When a top Hf atom (originally bonded to 6 F) carrying 1 TMEDA (TMEDA = tetramethylethylenediamine) on (100) surface of HfF4 (surface area of 1.52 nm² per cell) is calculated with r2SCAN+rVV10, the Bader charge on Hf is 2.87 e, the overall QTAIM (Bader) charge of the ligands is 0.31 e, the outward relaxation of the Hf atom is 0.14 Å, the shortest surface bond of the Hf atom is 2.04 Å and the CN of Hf to the surface (remaining bonds, excluding ligands) is 6.

When a top Hf atom (originally bonded to 5 F and 1 O) carrying 2 NMe2 (the surface has 2 F fewer) on a-HfO2 surface, F surface density 6.7 nm⁻² (surface area of 1.19 nm² per cell) is calculated with r2SCAN+rVV10 (remark: one patch of a glass that a learned potential made; the surface is metastable, as it has a lower form), the Bader charge on Hf is 2.71 e, the overall QTAIM (Bader) charge of the ligands is -1.12 e, the outward relaxation of the Hf atom is 0.11 Å, the shortest surface bond of the Hf atom is 2.00 Å and the CN of Hf to the surface (remaining bonds, excluding ligands) is 3.

We ran r2SCAN+rVV10 on a top Hf atom (originally bonded to 6 O) carrying 3 acnac (the surface has 3 H on its O atoms; acnac = 4-iminopent-2-en-2-olate) on clean monoclinic HfO2(-111) surface (surface area of 1.31 nm² per cell) (remark: a state may be metastable; crowded by its periodic images) and found that its Bader charge on Hf is 2.70 e, its overall QTAIM (Bader) charge of the ligands is -2.13 e, its outward relaxation of the Hf atom is 1.48 Å, its shortest surface bond of the Hf atom is 1.97 Å and its CN of Hf to the surface (remaining bonds, excluding ligands) is 3.